Computed values

Task: estimate the r2SCAN meta-GGA result for Pb$_{3}$MgSnTe$_{5}$ (space group R3m) (remark: doubtful).
Answer: average high-frequency dielectric constant 20.30 and orientationally averaged refractive index in the long-wavelength limit 4.505

Q: What does TASK give for Pb$_{2}$CdS$_{3}$ (space group Cmcm)?
A: The computed minimum direct band gap is 2.024 eV.

Q: What does MACE-MPA-0 (machine-learned potential) give for RbIBr2 (space group P63/mmc)?
A: The ΔE$_{f}$ is -1.12 eV atom⁻¹.

Task: estimate the r2SCAN+SOC result for BaPtGaSn$_{2}$ (space group I4mm).
Answer: DOS near E$_{F}$ (about ±0.2 eV) 0.331 states/eV per atom

Q: What does DFT (PBEsol) give for KYO$_{2}$ (space group P6$_{3}$/mmc)?
A: The min. optical phonon freq. at Γ (imag. as negative) is 52.68 cm⁻¹, the average high-frequency dielectric constant is 3.633, the orientationally averaged refractive index in the long-wavelength limit is 1.906 and the n$_{e}$ − n$_{o}$ is -0.148.

Task: estimate the HSEsol result for TiNb2CN2 (space group P-3m1).
Answer: atomic volume 10.2 Å³/atom

Q: What does r2SCAN+D3(BJ)-ATM give for Cs$_{2}$MgI$_{2}$Cl$_{2}$ (space group I4/mmm) (-2.25% uniaxial strain along [100])?
A: The atomic volume is 36.3 Å³/atom.

Q: What does DFT (PBEsol) give for hcp Ag (remark: without LO-TO splitting)?
A: The maximum zone-center phonon frequency (no LO-TO splitting) is 173 cm⁻¹.